First-principles data

crystal  symmetry  case  functional  remark  ω_max(Γ) [cm^-1]
HgZnSTe  R3m  -  PET-OMat-S (machine-learned potential)  without LO-TO splitting  277
MgNi₄S₆  R3̄  -  MACE-MPA-0 (machine-learned potential)  without LO-TO splitting  348
AgCuSn2  Pnnm  -  WC  without LO-TO splitting  224
Cd2STe  P3m1  -0.75% biaxial strain in the (0001) plane  PBEsol  without LO-TO splitting  262
Sn₂BiTaO₆  I4/m  -  SevenNet-0 (machine-learned potential)  without LO-TO splitting  732
HfSnS2Se2  P3m1  at 2 GPa  optB88-vdW  without LO-TO splitting  323
Ga₄P₃As  P4̄m2  -  GFN1-xTB (tight binding)  without LO-TO splitting  336
Ni₂AsSb  P6̄m2  at 4 GPa  PBE  without LO-TO splitting  288
LiAg₅Sn₂  Pm  -  PET-MAD-S 1.6 (machine-learned potential)  without LO-TO splitting  304
Zn₂SeTe  P3m1  at 8 GPa  PW91  without LO-TO splitting  262
Ge  -  2D form  PBEsol  without LO-TO splitting  338
Bi₂Se₃  -  2D form, +3% biaxial strain in its plane  LDA  without LO-TO splitting  172
ScInAl₂N₄  Pm  -  PET-OMat-S (machine-learned potential)  without LO-TO splitting  690
Ti₂N₂O  I4/mmm  -  r²SCAN  without LO-TO splitting  793
InGaAsSb  Pmm2  +3% biaxial strain in the (001) plane  PET-MAD-S 1.6 (machine-learned potential)  without LO-TO splitting  216
HgBe7S6Te2  P3m1  -  SevenNet-0 (machine-learned potential)  without LO-TO splitting  643